{"compound": "RbAgZnS2", "space_group": "#15", "method": "PET-OMat-S (machine-learned potential)", "formation energy [eV per atom]": -0.71}
{"compound": "PdAl2", "space_group": "#139", "method": "PBEsol+DMFT", "largest lasting moment of a d shell in the paramagnet [μB]": 0.014, "largest instantaneous moment of a d shell [μB]": 0.736, "mass enhancement of the quasiparticles": 1.007}